DFT results

gaseous P(NEt2)3
functional: PBE0-D3(BJ)
shortest P-N distance, centre to ligand: 1.701 angstrom
maximum P-N distance between the central atom and its ligands: 1.735 angstrom
IAO atomic charge at the P center: 0.90 e
QTAIM charge on the central P: 2.10 e